Crystal; System; Theory; Remark; Modification-induced vacuum level shift, measured against the potential deep inside the slab [eV]
initially bare (110)-oriented GaAs after a surface uptake of 0.7 × 10¹⁴ HBr/cm²; in-plane supercell area: 1.35 nm2; HSE06//r²SCAN+rVV10; r2SCAN+rVV10 missed its lab check on level shifts; 0.26
reconstructed SrO-terminated tetragonal SrTiO3(001) after hydroxylation, with bridging OH on two Sr and lattice OH, in which 5.0 OH per nm² have been replaced by F; in-plane supercell area: 1.21 nm2; r²SCAN+rVV10; -; 1.34
initially bare (111)-oriented Cu2O after a surface uptake of 9.7 × 10¹⁴ HCl/cm²; in-plane supercell area: 1.24 nm2; rev-vdW-DF2//r²SCAN+rVV10; a rebuilt layer, which a real surface needn't reach; 0.40
Br-capped Si(100)-(2×1) dimer surface, one Br per dimer atom, after F substitution of 1.7 Br per square nanometre; in-plane supercell area: 1.18 nm2; rev-vdW-DF2//r²SCAN+rVV10; r2SCAN+rVV10 missed its lab check on level shifts; 0.15
diamond(100)-(2×1), with one H on each dimer atom, after replacing 4.0 H per nm² by F; in-plane supercell area: 1.01 nm2; RPBE//r²SCAN+rVV10; r2SCAN+rVV10 missed its lab check on level shifts; 1.16
a rearranged form of amorphous Si3N4 with F and NH, after adsorbing 3.4 HF per nm²; 1.16 nm² cell; RPBE//r²SCAN+rVV10; "a rebuilt layer, which a real surface needn't reach; one patch of a glass that a learned potential made"; -0.37
4H-SiC(000-1), with one H on each top C atom, after adsorbing 6.1 HF per nm²; 0.98 nm² cell; RPBE//r²SCAN+rVV10; "a rebuilt layer, which a real surface needn't reach; on the hexagonally stacked one of this polytype's two terraces; r2SCAN+rVV10 missed its lab check on level shifts"; 1.43
initially bare m-WO3(001) after substitution of 1.8 O/nm² by 2 Cl per O removed; in-plane supercell area: 1.08 nm2; HSE06//r²SCAN+rVV10; -; 0.39